First-principles data

[transition-state theory on rev-vdW-DF2//r2SCAN+rVV10 (no better than guessing on published processes)] bare W(110) versus amorphous SiO2 with 4.1 OH per nm², initial uptake of trichloro(cyclopentadienyl)hafnium after the inhibitor aniline (100 Pa; a full layer wherever it stays), precursor at 10 Pa (remark: this method missed its lab check on sticking probabilities; first steps on ideal surfaces, not a film's selectivity; one patch of a glass that a learned potential made; the limits are for a further step that takes 1 s or no time; the slab has a lower form; this approach missed its lab check on selectivity; uptake on SiO2 may be too low; uptake on W(110) may be too high): lower limit of log10 of the uptake rate on W(110) over that on SiO2 (150 °C) = 0.3, lower limit of log10 of the uptake rate on W(110) over that on SiO2 (250 °C) = 0.4, lower limit of log10 of the uptake rate on W(110) over that on SiO2 (350 °C) = 0.5, upper limit of log10 of the uptake rate on W(110) over that on SiO2 (150 °C) = 2.3, upper limit of log10 of the uptake rate on W(110) over that on SiO2 (250 °C) = 3.0, upper limit of log10 of the uptake rate on W(110) over that on SiO2 (350 °C) = 3.4